1. MoPd7(100) in I4/mmm, 5.8 Å thick film: PBEsol work function 4.9 eV
2. CaLa2Te3(10-10) in P-3m1, 7.8 Å thick film: r2SCAN work function 3.1 eV
3. MnCo2Ga8(110) in Cmmm, 12.8 Å thick film: r2SCAN (remark: doubtful) work function 4.5 eV
4. RhAg3Zn4(110) in P4/mmm, 4.3 Å thick film: PBEsol work function 4.5 eV
5. PtPd8Sn2, (001) surface slab, ca. 12 Å thick, in the ordered crystal's own setting, outermost Pd sites occupied by Ni: AM05 work function 4.2 eV
6. ScZr2Bi(110) in Cmcm, 8.3 Å thick film: PBEsol work function 3.5 eV
7. Zr3VS8 in R-3m, sheet, 1 layer: rVV10 work function 6.1 eV
8. Ti3Pt2NiGe3(010) in Imm2, 12.3 Å thick film: r2SCAN work function 4.3 eV